Calculated properties

Compound & Space group & Case & Functional & Remark & Highest Γ-point phonon frequency [cm^-1] \\
\hline
ordered Cd$_{0.25}$Hg$_{0.75}$S & No. 160 & at 0.5 GPa & Stillinger-Weber (force field) & without LO-TO splitting & 370 \\